Simulation summary

## ZnCdBe₂Te₄ (Cm)
r2SCAN results
remark: doubtful
average electron effective mass: 0.21 m₀

## WMo2 (Cmmm)
r2SCAN+rVV10 results
computed band gap: 0.00 eV

## (100)-oriented NaKSe surface (Pnma), 8.1-Å-thick slab
r2SCAN results
remark: doubtful: it includes the strain energy of another functional's geometry
surface energy σ: 0.48 J m-2

## (112̄0)-oriented LiNbO3-type TiZnO₃ surface (R3c), 7.7-Å-thick slab
PBE results
computed band gap: 2.60 eV
measured: bulk TiZnO3 (R-3): band gap = 3.1 eV

## dhcp Al, neutral Alᵢ center, 36-atom supercell, referenced to the pure elements
LAK results
remark: doubtful: it includes the strain energy of another functional's geometry
E_f: 3.94 eV

## LuRbOS (R3m)
MACE-MPA-0 (machine-learned potential) results
lowest ω_opt(Γ) (< 0 if imaginary): 61.23 1/cm

## rock-salt BaS (Fm-3m)
PBEsol+D3 results
computed band gap: 1.94 eV
measured: band gap = 3.81 eV (NaCl structure, 2 K, indirect, X-Gamma)

## wulfenite (PbMoO4) (I41/a), W substituting for Mo, 1 in 4
PBE0 results
computed largest eigenvalue gap in the neighborhood of the Fermi level: 4.595 eV
computed electronic gap between occupied and empty levels: 4.595 eV

## Sn₂Si₃C₄Ge (P3m1), neutral v_{Si} center (next to 4 C), 40 atoms per supercell
LDA results
electronic DOS in a window of about ±0.4 eV centered on the Fermi energy: 0.143 states/eV per atom

## Nb2Mo2Ge3Si5 (Amm2), neutral Si vacancy (next to 1 Ge, 3 Mo, 2 Nb and 4 Si), 36-atom cell
LAK results
electronic DOS in a window of about ±0.4 eV centered on the Fermi energy: 0.369 states/eV per atom

## (001)-oriented BiSn surface (Cmce), 9.7-Å-thick slab
PBEsol results
surface energy σ: 0.47 J m-2

## WMoN (P2/m), (110) surface, 9.9 Å film
r2SCAN results
electronic DOS in a window of about ±0.2 eV centered on the Fermi energy: 0.527 states/eV per atom

## Al₄PAs₃ (Amm2), neutral v_{Al} center (next to 4 As), 64-atom supercell, referenced to the pure elements
PBEsol results
E_f: 4.06 eV

## CuPt-ordered InAlP2 (R3m), S substituting for P (next to 3 Al and 1 In), 1 in 14
PBE results
remark: doubtful: it includes the strain energy of another functional's geometry
substitution energy E_sub: 0.32 eV

## Ta3Fe (Fm-3m), V substituting for Ta (next to 4 Fe and 4 Ta), 1 in 24
PBE+rVV10L results
remark: doubtful: it includes the strain energy of another functional's geometry
substitution energy E_sub: 0.20 eV

## PbHfZr₂Si₂O₁₂ (C2)
LDA results
remark: doubtful: it includes the strain energy of another functional's geometry
E_f: -2.84 eV per atom

## (010)-oriented MoW₂ surface (Fmmm), 11.3-Å-thick slab
PET-OMat-S (machine-learned potential) results
surface energy σ: 3.06 J m-2

## NiPtSi₂ (P4mm), neutral v_{Si} center (next to 2 Ni, 4 Pt and 4 Si), 32-atom supercell, referenced to the pure elements
MACE-MPA-0 (machine-learned potential) results
E_f: 0.91 eV

## 2H-MoTe₂ (P6₃/mmc), 2D slab, 2-layer
LDA results
IP: 5.11 eV
measured: MoTe2 (P63/mmc): ionisation energy = 4.9 eV ((0001) face, photoemission)

## (112̄0)-oriented PdRuSi₄ surface (R3̄m), 8.1-Å-thick slab
PBE results
electronic DOS in a window of about ±0.2 eV centered on the Fermi energy: 0.424 states/eV per atom

## Cd₅S₃Se₂ (I4̄m2)
Stillinger-Weber (force field) results
volume per atom: 25.9 Å3/atom

## (110)-oriented 3C-SiC surface, 6.2 Å film with H-terminated surfaces
HSE06+D3(BJ) results
electron affinity (EA): 2.38 eV

## SiSSe (P3m1), 2D slab, 2-layer
r2SCAN+rVV10 results
remark: doubtful
IP: 5.68 eV

## rock-salt VC (Fm-3m), (001) surface, 14.4 Å film
r2SCAN results
electron work function: 4.26 eV
measured: VC (Fm-3m): work function = 3.85 eV (298 K)

## (001)-oriented fcc Co surface, 8.7-Å-thick slab
rev-vdW-DF2 results
electronic DOS in a window of about ±0.2 eV centered on the Fermi energy: 1.205 states/eV per atom
electron spin polarization in an energy window around EF: -75.72 %
largest single-site spin moment (m_max): 1.799 μ_B

## CdMg₄S₅ (I4̄m2)
PBEsol results
lowest ω_opt(Γ) (< 0 if imaginary): 52.51 1/cm
average ε∞: 4.468
static refractive index n(0) averaged over directions: 2.114
birefringence Δn (ne − no): -0.012

## MoAsI (R3m), 2D slab, 2-layer
PBE+D3(BJ) results
electronic DOS in a window of about ±0.2 eV centered on the Fermi energy: 0.585 states/eV per atom

## Zn₄MgO₅ (R3m), neutral v_{Zn} center (site 4 of 4), 30 atoms per supercell
SCAN results
total spin magnetic moment of the cell: 1.998 μ_B
largest single-site spin moment (m_max): 0.256 μ_B

## (112̄0)-oriented h-WO₃ surface (P6/mmm), 12.4-Å-thick slab
PBE results
surface energy σ: 1.17 J m-2

## In₃PAsSb (Imm2)
HSE06 results
computed largest eigenvalue gap in the neighborhood of the Fermi level: 0.536 eV
computed electronic gap between occupied and empty levels: 0.536 eV

## Sb₂Te₃, 2D slab
HSE06+D3(BJ) results
computed band gap: 1.18 eV

## wurtzite GaSb (P63mc), (11-20) surface, 8.6 Å film
PBEsol results
surface energy σ: 0.48 J m-2